When a neutral Ga vacancy (site 2 of 2) in CaGa$_4$O$_7$ (space group C2/c, monoclinic) (supercell size: 24 atoms) is calculated with DFT-PBE, the mean radial shift ⟨Δr⟩ of the defect's first neighbours (negative if inward) is 0.202 Å and the maximum displacement of a host atom from its unrelaxed position is 0.497 Å.